DFT results

## C49 TiSi2 (space group Cmcm), (110) surface, 10.3 Å film
DFT (PBE) results
work function: 3.4 eV
observed: TiSi2 (Fddd): work function = 4 eV (approximate mid-value of reported values)

## orthorhombic MoW (space group No. 74), (010) surface, film thickness 8.9 Å
DFT (PBE) results
work function: 4.8 eV